First-principles data

Si3H8 adsorbed on Ni-terminated δ-Ni2Si(100) (axes b < a < c) precovered with 2.9 PF3 per nm², 1.05 nm² cell | rev-vdW-DF2 (remark: the layer rearranges into a higher form than its reference, and a lower one may exist; an adsorbate has partly split; it may split as it lands) | shortest bond from adsorbate Si to surface Ni: 2.29 Å | shortest bond from adsorbate Si to surface Si: 2.88 Å | shortest bond from adsorbate H to surface Ni: 1.56 Å | longest Si-H bond length within the adsorbate: 1.74 Å | longest Si-Si bond length within the adsorbate: 2.85 Å